## CdAs2 [I4122], (100) facet
r²SCAN results
specific surface energy: 0.5 J/m^2

## MgGeO2(OH)2 [Pm]
HSE06+D3 results
calculated VBM–CBM gap: 5.6 eV

## Mn2Fe2GaGe [P3m1]
r²SCAN results
bulk modulus B: 107 GPa

## NiPd2 [Pnma], double counting: fixed, bands: pbesol, kelvin: 300
PBEsol+DMFT at 300 K with a fixed double counting, paramagnetic results
DMFT spectral gap in the paramagnetic state: 0.0 eV
DMFT mass enhancement: 2.26
Sommerfeld coefficient γ per formula unit from DMFT: 51.6 mJ/(mol K²)
largest dynamically screened local magnetic moment along a single axis in the paramagnetic phase (DMFT): 0.50 μ_B
largest unscreened (instantaneous) local moment along one axis within DMFT: 1.08 μ_B

## Co12Pd4N3 [I4/mmm]
r²SCAN results
modulus of elasticity in shear: 90 GPa
modulus of elasticity: 236 GPa

## HfGa [Cmcm], spin-paired calculation
r²SCAN results
calculated VBM–CBM gap: 0.0 eV

## NiTi2V2N3 [Cmcm]
r²SCAN results
maximum local moment m_max: 0.63 μ_B
μ_0M_s: 0.00 T
abs((N_↑ − N_↓)/(N_↑ + N_↓)) at EF: 0.00 %
energetic preference for ferromagnetism over the lowest-lying alternative ordering: -7 meV per magnetic atom

## ordered Ba0.75Sr0.25LaV2O6 [P4/mmm]
r²SCAN results
net spin moment: 0.0 Bohr magnetons per atom

## ScNbCu2Al2 [I-42d]
r²SCAN results
formation energy: -0.2 eV atom⁻¹

## Ca2WAl [Cmcm]
r²SCAN results
remark: the magnetic order is undecided
maximum local moment m_max: 0.03 μ_B
μ_0M_s: 0.01 T
abs((N_↑ − N_↓)/(N_↑ + N_↓)) at EF: 2 %

## NaCuMn3Se4 [P-43m]
r²SCAN results
volume per atom: 24 A^3/atom

## Li2Mg2Rh2B [I4/mmm]
r²SCAN results
formation energy: -0.2 eV atom⁻¹

## Pd2HfO5 [Pm]
r²SCAN results
calculated density: 8.27 g/cm^3
decomposition energy (negative if stable): 66 meV atom⁻¹
cohesive energy of the solid: 5.27 eV atom⁻¹
total density of states (TDOS) at EF: 0.10 per eV per atom

## LiAl5S8 [F-43m]
r²SCAN results
calculated smallest direct gap: 2.64 eV

## Cd2BeO3 [Cmc21]
r²SCAN results
formation energy: -1.7 eV atom⁻¹

## Mg7Mo2O10 [C2/m]
r2SCAN+U results
net spin moment: 0.0 Bohr magnetons per atom

## Ba3Zn2O5 [C2/m]
r²SCAN results
volume per atom: 18 A^3/atom

## In2SiS5 [P21/c]
r2SCAN+rVV10 results
volume per atom: 24 A^3/atom

## Nb15Al3Sn2 [P-4m2], (102) surface
r²SCAN results
specific surface energy: 2.1 J/m^2

## SrZr3CS5 [Pnma]
r²SCAN results
calculated smallest direct gap: 0.19 eV

## MgFeInO4 [R3m]
r2SCAN+U results
calculated density: 5.20 g/cm^3
decomposition energy (negative if stable): 31 meV atom⁻¹

## Sr2ScO3Cl [P-421m]
r2SCAN+rVV10 results
net spin moment: 0.0 Bohr magnetons per atom

## Fe3MoO6 [R3]
r2SCAN+U results
net magnetic moment per magnetic atom with unconstrained spin directions: 0.50 μ_B

## orthorhombic Bi2Se3 [Pnma]
G0W0@r2SCAN (with r2SCAN's spin-orbit coupling added) results
calculated minimum direct band gap (G0W0+SOC): 1.09 eV
calculated G0W0+SOC direct–fundamental gap difference: 0.00 eV

## Ag2ZnPtO4 [P2/c], no spin
r²SCAN results
calculated smallest direct gap: 1.39 eV

## Ag2IrGa [P2/m], spin-paired calculation
r²SCAN results
formation energy: -0.2 eV atom⁻¹

## SrBi2NiSe5 [Pnma]
r²SCAN results
maximum local moment m_max: 1.36 μ_B
μ_0M_s: 0.00 T
energetic preference for ferromagnetism over the lowest-lying alternative ordering: -18 meV per magnetic atom

## cubic CoGe
r²SCAN results
formation energy: 0.0 eV atom⁻¹

## Sc2Te2S [C2/c]
r2SCAN+rVV10 results
formation energy: -1.7 eV atom⁻¹

## MnFeAl2 [I-4m2]
r²SCAN results
energy gain ΔE of the spin-spiral (SS) state vs. the lowest collinear state: 0.0 meV per magnetic atom
spin-spiral rotation angle per unit length: 0 ° per nm
angular deviation δθ from collinearity for the nearest twisted spin pair in the magnetic spiral: 0.00 °
fraction of the spin-twist energy cost canceled by competing exchange interactions: 95 %

## antiperovskite Mn3ZnN [Pm-3m]
r²SCAN results
formation energy: -0.4 eV atom⁻¹

## LuMoGe [P-62m]
r²SCAN results
calculated VBM–CBM gap: 0.0 eV